Calculated properties

Formula	Space group	Case	Theory	Computed band gap [eV]
TaMoCN	P63mc	P3m1 site ordering, fraction of unlike pairs = 25%	vdW-DF2	0.00
Zn7S3Se4	Imm2	+1% biaxial (001) strain at constant perpendicular cell length	DFT (PBEsol)	1.29